DFT results

an estimate of the branch point (r2SCAN) run on Ca3Al2As4 (space group C2/c) finished: E_CNL − EV = 0.30 eV
an estimate of the branch point (r2SCAN) run on CaBe2As2 (space group P-3m1) finished: E_CNL − EV = -0.02 eV
an estimate of the branch point (r2SCAN) run on monoclinic BaAs₂P (space group #12) finished: E_CNL − EV = 0.14 eV
an estimate of the branch point (r2SCAN) run on GeSi7 (space group P-43m) finished: E_CNL − EV = -0.06 eV
an estimate of the branch point (r2SCAN) run on wurtzite-derived Zn₂PN₃ finished: E_CNL − EV = 1.84 eV
an estimate of the branch point (r2SCAN+rVV10) run on Cd4TeSe3 (space group Pmm2) finished: E_CNL − EV = 0.98 eV
an estimate of the branch point (r2SCAN+rVV10) run on rhombohedral InGeSe (space group #166) finished: E_CNL − EV = -0.07 eV
an estimate of the branch point (r2SCAN) run on tetragonal In₂ZnGeN₄ (space group #121) finished: E_CNL − EV = 1.51 eV